Calculated properties

At the RPBE//r2SCAN+rVV10 level, the etch step (*N)2(*NH)Si(OH) + H2O(g) + NH3(g) → (*N)2Si(OH)2···*NH2 + NH3(g) (H2O adding across the Si-N back bond (to *NH), with NH3 as the proton's relay) on β-Si3N4(0001) with surface group densities of 6.0 nm⁻² for NH2 and 6.0 nm⁻² for NH (1.50 nm² surface cell) (remark: r2SCAN+rVV10 missed its lab check on barriers; a higher saddle may lie on the way; a lower path may exist; the saddle covers only a later part of the step) shows an activation energy from the adsorbed state of 3.36 eV and a transition-state energy relative to the separated reactants of 2.99 eV. At the r2SCAN+rVV10 level, the etch step (*O)3SiF + H2O(g) → (*O)2SiF(OH) + *OH (H2O breaking the Si-O back bond; biaxially strained by +2%) on α-cristobalite SiO2(101) at a single-silanol coverage of 4.9 groups/nm² (1.70 nm² surface cell) shows an E_HOMO (slab, before reaction, vs. vacuum) of -8.14 eV, a vacuum-referenced lowest unoccupied eigenvalue of the slab prior to the step of -1.54 eV and a Δμz per cell (TS − initial surface, z pointing out of the surface) of 0.14 e Å. At the r²SCAN level, bulk CdTe (F-43m) in which 6.25% of the cadmium sites are occupied by sodium (impurity density 9.0×10²⁰ cm⁻³) (ordered doping with neutral centers, lattice parameters constrained to undoped r2SCAN+rVV10 values, excluding spin-orbit coupling) (remark: the same calculation in HSE06 missed its lab check) shows a theoretical doped-minus-undoped band gap difference using the host-like band edges of 0.132 eV. According to r2SCAN + transition-state theory, interstitial Cl in amorphous Ga2O3 (mean over sites) (remark: a learned potential made the glass; not checked against measurements; a lower hop is often missed; one hop doesn't show how mobile it is) has a log10(rate/s⁻¹) of the lowest-barrier Cl hop to a new site, q = -1, T = 100 °C of -10.9, a log10(rate/s⁻¹) of the lowest-barrier Cl hop to a new site, q = -1, T = 250 °C of -4.1 and a log10(rate/s⁻¹) of the lowest-barrier Cl hop to a new site, q = -1, T = 400 °C of -0.3. According to PBE0-D3(BJ)//ωB97X-D3(BJ), gaseous CrO(NH2NH)(OH)Cl2 (remark: spin-contaminated; hybrids probably favor this open-shell state too much) has a singlet–triplet splitting E(T) − E(S) of 2.4 kJ/mol. According to RPBE on r2SCAN geometries, solute Be atoms in RhSi (rhodium silicide) (Pnma, #62) (chemical-potential range limited by precipitation of the pure elements or by vacancies forming spontaneously, without other compounds as competing phases) (remark: the same calculation in r2SCAN missed its lab check) has an activation energy for Si-vacancy-mediated diffusion at equilibrium under Rh-rich conditions, referenced to the most stable site of 1.89 eV and a Q (V_Si mechanism, equilibrium, Si-rich, from the most stable site) of 4.26 eV. At the r2SCAN+rVV10 level, the reaction Si-O + HCl → Si-Cl + H-O of one molecule with one Si-O bond in amorphous SiOₓ with x = 1.75 (modelled as Si40O70) (mean over 3 typical bonds) (remark: barely checked against measurements; the glass is a bond-switching model; probably about 0.2 eV too low, to judge by coupled cluster on molecules) shows a barrier height ΔE‡ relative to the infinitely separated molecule and glass of 1.72 eV and an activation energy Ea from the lowest-energy pre-reaction state at the bond of 1.60 eV. At the HSE06 (relaxed in HSE06) level, V_O in amorphous In-Sc-O (In:Sc = 5:1 at. ratio) (Fermi level at the conduction band edge, relative to ½O2) (remark: a learned potential made the glass; not checked against measurements) shows a root-mean-square deviation of the formation energy from its site average, charge +2 of 0.72 eV. According to HSE06, Mn on Hf's site in HfSiO4 (I41/amd) (charge 0, spin 3/2, about C2v symmetry, nucleus: Mn with 6 O at 1.91 to 2.11 Å, part of the defect and with the most spin) (remark: transition-metal guests' couplings missed their lab check; the orbital term is left out, and may be large) has a principal value of A(⁵⁵Mn) with the smallest absolute value of -130 MHz, a ⁵⁵Mn A-tensor principal component (middle by magnitude) of -144 MHz, a strongest principal component of the manganese-55 hyperfine interaction of -149 MHz and a core-polarization contribution to the ⁵⁵Mn isotropic hyperfine constant of -273 MHz. According to transition-state theory on rev-vdW-DF2 on r2SCAN+rVV10 geometries, one N atom on suspended graphene with a hexagonal hexavacancy whose 6 edge carbons are substituted with O (remark: not checked against measurements; bonds of the sheet break open; only between two bound sites, not for getting free; leaving the opening costs more; rough, by a factor of ten or more; no tunnelling) has a log10 k (k in s⁻¹) for crossing the sheet's penetration barrier at 25 °C, starting from the landing site of 6.5 and a log10 k (k in s⁻¹) for crossing the sheet's penetration barrier at 400 °C, starting from the landing site of 10.1. According to r2SCAN ΔSCF, an O atom (neighbours Ga at 1.88 Å (which has 4 O), Zn at 1.98 Å (4 O), Zn at 2.04 Å (4 O), In at 2.48 Å (6 O)) in amorphous In-Ga-Zn-O (In:Ga:Zn = 1:2:1) (undefected host, quenched structure no. 6) (remark: not checked against measurements; a learned potential made the glass) has an EB(O 1s) − ⟨EB(O 1s, defect-free film)⟩ of 0.01 eV. At the LAK ΔSCF on r2SCAN geometries level, an O atom (neighbours Ga at 1.85 Å (which has 4 O), Zn at 2.02 Å (4 O), Zn at 2.07 Å (4 O), Zn at 2.15 Å (5 O)) in amorphous Ga-Zn oxide (Ga:Zn = 1:2) (defect-free, quenched sample 3) (remark: not checked against measurements; a learned potential made the glass) shows an EB(O 1s) − ⟨EB(O 1s, defect-free film)⟩ of 0.10 eV. According to rev-vdW-DF2, CH3C(CH2)NH2 adsorbed on Al/Cu-terminated θ-CuAl2(101) has a ΔZPE of adsorption of 0.04 eV, a Bader charge on the adsorbate (net) of -0.07 e, a ΔΦ upon adsorption (1 adsorbate per 1.41 nm²) of -0.81 eV and a maximum harmonic vibrational wavenumber of the adsorbate of 3463 1/cm. According to r²SCAN, an O atom (bonded to 1 In and 2 Ga at 1.87 to 2.14 Å) in non-crystalline In-Ga oxide of metal composition In:Ga = 1:1 (undefected host, quenched structure no. 7) (remark: such values missed their lab check; a learned potential made the glass) has an electric quadrupole coupling constant C_Q of the O-17 nucleus of 3.72 MHz and an asymmetry ηQ of the quadrupole coupling tensor of 0.87. At the HSE06 level, Hf_La–Hf_La in hexagonal lanthana (most favourable atomic arrangement for each defect charge) (remark: not checked against measurements) shows a P_min (q = 0), lowest principal value of the elastic dipole tensor Pij (P > 0 for expansion) of -13.6 eV, an intermediate principal elastic dipole component, charge 0 (sign convention: positive = expansive) of -2.9 eV and a highest principal component of the elastic dipole tensor, P_max (charge state 0, positive for expansion of the host) of 1.5 eV. At the HSE06 on r2SCAN geometries level, a Zn atom (bonded to 4 O; 3.60 Å from the defect) at interstitial H (charge +1; as a hydroxyl; nearest metals Zn at 2.4 Å, Zn at 2.6 Å, Zn at 3.1 Å, Ga at 3.1 Å and Zn at 3.1 Å) in amorphous Ga-Zn oxide (Ga:Zn = 1:5) (remark: such values missed their lab check; a learned potential made the glass) shows a C_Q (e²qQ/h) of ⁶⁷Zn of 16.0 MHz.